Simulation summary

| crystal | symmetry | system | method | remark | local Arrhenius slope at 300 °C, as an activation energy, of the net-transport (not tracer) diffusivity of Y in the b direction [eV] | base-10 logarithm of the net-transport diffusion coefficient of yttrium along [010], as distinct from its tracer value, in cm²/s at 100 °C | base-10 logarithm of the net-transport diffusion coefficient of yttrium along [010], as distinct from its tracer value, in cm²/s at 300 °C | base-10 logarithm of the net-transport diffusion coefficient of yttrium along [010], as distinct from its tracer value, in cm²/s at 400 °C | pre-exponential factor of the net-transport (non-tracer) diffusion coefficient of Y along the b axis [cm²/s] | ΔV* for Y diffusion ∥ b (net transport, not tracer) [atomic volumes] |
|---|---|---|---|---|---|---|---|---|---|---|
| yttrium monosilicide (YSi) | #63 | 0.2 at.% excess Si | r2SCAN + transition-state theory with r2SCAN vibrations | this method missed its lab check on diffusion in compounds; a lower path may exist | 2.11 | -33.2 | -23.3 | -20.5 | 2e-05 | 1.18 |